Simulation summary

NiAl3 in Pmmm (-0.8% biaxial strain in the (001) plane) was studied in r²SCAN, where its lowest zone-center optical phonon frequency (negative if imaginary) equals 146.9 cm^-1.
Within GGA-PBEsol, Au₂Cu₃NiIn₂ in Amm2 is found to have a lowest zone-center optical phonon frequency (negative if imaginary) of 45.01 cm^-1.
Within SevenNet-0 (machine-learned potential), Y₂Cu₂Al in Cmmm is found to have a lowest zone-center optical phonon frequency (negative if imaginary) of 85.91 cm^-1.
Within HSE, BaMg₂Si₂O₇ in C2/c (+4.5% biaxial (001) strain at constant perpendicular cell length) is found to have a lowest zone-center optical phonon frequency (negative if imaginary) of 49.24 cm^-1.
Mo₃Fe in Pm3̄n was studied in HSE, where its lowest zone-center optical phonon frequency (negative if imaginary) equals 135.3 cm^-1.
NaPtO₆I in P312 was studied in MACE-MPA-0 (machine-learned potential), where its lowest zone-center optical phonon frequency (negative if imaginary) equals 131.1 cm^-1.
La₃RuGa₂Zn₃ in P6̄2m was studied in GGA-PBEsol, where its lowest zone-center optical phonon frequency (negative if imaginary) equals 52.17 cm^-1.
Rb₃Cl₂Br in P3̄m1 was studied in PET-OMAD-S+D3(BJ) (machine-learned potential), where its lowest zone-center optical phonon frequency (negative if imaginary) equals 56.26 cm^-1.